First-principles data

| formula | space group | case | functional | remark | result |
|---|---|---|---|---|---|
| monoclinic Nb2Ti3C5 | C2/m | (1 1 0)-oriented surface, 8.7 Å thick film | DFT-LDA | doubtful: it includes the strain energy of another functional's geometry | surface energy σ 4.08 J/m2 |
| hexagonal YNb2B6 | P6/mmm | (10-10)-oriented surface, 4.7 Å thick film | HSE06 hybrid DFT | doubtful: it includes the strain energy of another functional's geometry | surface energy σ 4.12 J/m2 |
| tetragonal ScCrO4 | I41/amd | (1 1 0)-oriented surface, 4.8 Å thick film | r2SCAN meta-GGA | - | ionization energy 5.92 eV |
| ZrPd2Au | I4/mmm | (100) surface, 4.0 Å film | r2SCAN meta-GGA | - | computed band gap 0.00 eV |
| tetragonal TiFe2Co5 | I4/mmm | (1 0 0)-oriented surface, 5.8 Å thick film | PET-OMat-S (machine-learned potential) | - | surface energy σ 2.29 J/m2 |
| orthorhombic LaCN2F | Cmcm | (1 0 0)-oriented surface, 5.8 Å thick film | HSE06 hybrid DFT | - | surface energy σ 0.75 J/m2 |
| HgSnSe | Cmme | neutral Se-on-Sn antisite, 24-atom cell, from the pure elements | MACE-MPA-0 (machine-learned potential) | doubtful: it includes the strain energy of another functional's geometry | formation enthalpy 1.59 eV |
| ScGa3Al2N6 | P-4m2 | neutral N vacancy (site 2 of 3), 48-atom cell | r2SCAN meta-GGA | - | average outward movement of the atoms coordinating the defect site -0.026 Å; maximum host-atom displacement 0.079 Å |
| zinc silicate-II | - | point defect H_{O}, 1 of 16 replaced | DFT (PBEsol) | - | net spin magnetisation per cell 1 μB; maximum atom-resolved spin moment 0.071 μB |
| orthorhombic Ag3NbSe2Te2 | Cmm2 | point defect Pb_{Ag} (site 2 of 2), 1 of 12 replaced | r2SCAN meta-GGA | - | unit cell dimension a 9.058 Å; unit cell dimension b 9.159 Å; unit-cell edge length c 6.212 Å; average distance from the impurity site to the 4 nearest atoms 3.012 Å; volume change per atom 2.550 % |
| monoclinic In5GaP6 | C2 | (1 0 0)-oriented surface, 18.5 Å thick film | r2SCAN+D3(BJ) | - | conduction band minimum below the vacuum level 3.91 eV |
| hexagonal VW2CN2 | P-6m2 | point defect Zr_{W}, 1 of 8 replaced | AM05 | - | electronic DOS in a window of about ±0.4 eV centered on the Fermi energy 0.221 states/eV per atom |
| Sc4HfAl2 | R-3m | - | HISS | - | computed band gap 0.00 eV |
| cubic perovskite potassium vanadium trifluoride | - | point defect Sr_{K}, 1 of 8 replaced | r2SCAN+D3(BJ)-ATM | not the ground state | net spin magnetisation per cell 24.93 μB; maximum atom-resolved spin moment 2.459 μB |
| CaYAuSn | F-43m | (110) surface, 5.2 Å film | DFT-LDA | - | conduction band minimum below the vacuum level 3.33 eV |
| tetragonal UNI | P4/nmm | atomically thin sheet, 1 layer thick | rVV10+SOC | - | magnetic moment 0.57 μB per atom |
| orthorhombic Sc3Hf4Zr4 | Immm | (0 0 1)-oriented surface, 17.4 Å thick film | HSE03 | - | computed band gap 0.00 eV |
| MgZn3Te4 | Amm2 | Cu substituting for Zn (site 2 of 2), 1 in 12 | HSE06 hybrid DFT | - | ΔE_sub 1.65 eV |
| Sc6PdSi2 | P-62m | (10-10) surface, 18.9 Å film | r2SCAN meta-GGA | - | workfunction 2.86 eV |
| HfZr3Zn8 | P3m1 | neutral Zn vacancy (site 2 of 4), 36-atom cell, from the pure elements | DFT (PBEsol) | - | formation enthalpy 2.10 eV |
| powellite (calcium molybdate) | - | point defect Pd_{Mo}, 1 of 4 replaced | mBEEF | doubtful: it includes the strain energy of another functional's geometry | ΔE_sub 11.00 eV |
| tetragonal Y3Ru2Zn | P4/mmm | - | r2SCAN meta-GGA | - | electronic DOS in a window of about ±0.2 eV centered on the Fermi energy 0.608 states/eV per atom |
| tetragonal Sc2ZrCo3 | P4/mmm | (1 0 1)-oriented surface, 11.8 Å thick film | HSEsol | - | computed band gap 0.00 eV |
| triclinic Si2Te2I | P-1 | atomically thin sheet, 4L | DFT-LDA | - | ionization energy 5.05 eV |